Calculated properties

Formula, Symmetry, Functional, Remark, Net magnetic moment [μB per atom]
Pr2Cd5, Ibam, r²SCAN, 4f moments left out, 0.00